DFT results

At the DFT (PBE) level, Hf substituting for Zr (site 1 of 2) in Zr4WC5 (R-3m) (1 in 16) shows a unit-cell edge length a of 3.275 angstrom, a lattice parameter c of 40.09 angstrom, a ⟨d⟩ from the doped site to its 6 NNs of 2.317 angstrom and a relative variation of the volume per atom of -0.106 %.
At the DFT (PBEsol) level, TaNbCN (112̄0) (R3m, #160) (7.8 Å slab) shows a work function φ of 3.96 eV.
At the r2SCAN meta-GGA level, Ba2Sr2HfZr3O12 (P-1) shows a mixing energy relative to BaSrHf₂O₆ and BaSrZr₂O₆ in the Cmcm structure of 0.351 meV atom⁻¹.
According to DFT-LDA, ordered In₀.₂₅Ga₀.₂₅Al₀.₅N (112̄0) (P3m1, #156) (4.9 Å slab) has a conduction band minimum below the vacuum level of 4.66 eV.
According to SevenNet-l3i5 (machine-learned potential), a neutral O vacancy (VO) (1-fold site) in Bi₂GeO₅ (Cmc2₁, #36) (supercell size: 32 atoms, reference: pure elements) has an E_f of 2.81 eV.
At the DFT-LDA level, a Zn-for-In substitution (ZnIn) in InGaO₃ II (substitution level 1/6) shows a cell spin magnetic moment of 1.001 μB and a max. atomic spin moment ms of 0.113 μB.
At the DFT (PBE) level, a Ga-for-Ti substitution (GaTi) in titanium dioxide (TiO₂) (Fd3̄m, #227) (substitution level 1/8) shows a unit-cell edge length a of 8.412 angstrom, a ⟨d⟩ from the doped site to its 4 NNs of 1.842 angstrom and a relative variation of the volume per atom of 0.285 %.
According to MACE-MPA-0 (machine-learned potential), TiNb₂CN₂ (I4mm, #107) has a formation enthalpy of -1.10 eV/atom.